Simulation summary

With hybrid DFT (HSE06), we obtain for RbAuS3 in C2/c a calculated least direct gap of 2.95 eV.